Calculated properties

gas-phase reaction TaH5 + H2O → TaH4(OH) + H2 by transition-state theory on PBE0-D3(BJ) (remark: not checked against measurements; the reactants first form a complex; the barrier from the reactants' complex may be much higher) -> log10 of the rate per molecule in s⁻¹ at a co-reactant partial pressure of 100 Pa and 400 °C 6.6
clean copper (111) surface, tetrakis(tert-butoxo)hafnium adsorbed on a full inhibitor layer of aniline (bound by aniline → C6H6N* + ½ H2; 5.4 per nm²), less one molecule per cell,, 1.48 nm² of surface per supercell by transition-state theory on optB88-vdW//r2SCAN+rVV10 (remark: not checked against measurements; with estimated vibrations) -> log10 k_des (k_des in s⁻¹) for desorption of the intact molecule at 150 °C 8.2, log10 k_des (k_des in s⁻¹) for desorption of the intact molecule at 250 °C 10.6, log10 k_des (k_des in s⁻¹) for desorption of the intact molecule at 350 °C 12.3